{"formula": "cubic hafnium phosphide(001)", "sg": "#225", "case": "t_film = 10.5 Å", "xc": "PBEsol", "calculated band gap [eV]": 0.00}
{"formula": "orthorhombic ordered NbPSe0.5S0.5", "sg": "#44", "xc": "PET-MAD-S 1.6 (machine-learned potential)", "volume [Å³ per atom]": 16.9}
{"formula": "wurtzite mercury selenide(11-20)", "case": "t_film = 4.3 Å", "xc": "PBE", "remark": "doubtful: it includes the strain energy of another functional's geometry", "surface energy [J/m²]": 0.06}
{"formula": "Hg5Se2Te3", "sg": "Imm2", "case": "(100) surface, 9.2 Å film", "xc": "PBE", "calculated smallest direct gap [eV]": 0.643}
{"formula": "orthorhombic TaScBa2O6", "sg": "#38", "case": "neutral interstitial Cu atom, 30-site supercell", "xc": "PBE", "largest shift of a host atom [Å]": 0.520}
{"formula": "chalcopyrite copper indium sulfide(110)", "case": "t_film = 3.9 Å", "xc": "PBE", "calculated smallest direct gap [eV]": 1.355, "measured": "bulk CuInS2 (tetragonal, I-42d): band gap 1.5 eV (direct)"}
{"formula": "rhombohedral ordered Ga0.2Al0.8As0.6Sb0.4(11-20)", "sg": "#160", "case": "t_film = 8.4 Å", "xc": "PBE", "ionization potential [eV]": 5.01}
{"formula": "CeNi2GaAs", "sg": "Fmm2", "xc": "PBE", "volume [Å³ per atom]": 17.1}